DFT results

(001)-oriented NaPd7CdTlB2 surface (space group Pmma), slab: large by BEEF-vdW, on RPBE's structures => adsorption energy of H by BEEF-vdW 0.29 eV, adsorption energy of CO by BEEF-vdW -0.81 eV, adsorption energy of H less that of CO by BEEF-vdW 1.10 eV
Na5TlCo2Hf2V6O24 (space group C2/c), face: (1 1 0) by r2SCAN+U => overpotential of oxygen evolution 0.93 V, free energy of the step from OH to O 2.16 eV, free energy of adsorbed OH 1.56 eV